First-principles data

When cubic EuTiO₃ is calculated with r2SCAN0, the E_f is -3.48 eV/atom.

When tetragonal NaInTe₂ (I4/mcm) is calculated with r2SCAN+rVV10, corrected for spin-orbit coupling, the E_f is -0.72 eV/atom.